Calculated properties

Ge at the Σ3 (111)[1-10] symmetric tilt grain boundary in fcc Rh, one solute atom per 0.75 nm²; r2SCAN (remark: not checked against measurements; the host has moments that may be an artifact); ΔE_seg,FS from substitutional bulk Rh, minimum-energy site on either fracture surface, negative if bound -0.91 eV